Computed values

Al5B3C6 (Cm)
functional: r2SCAN
E_form: -0.05 eV/atom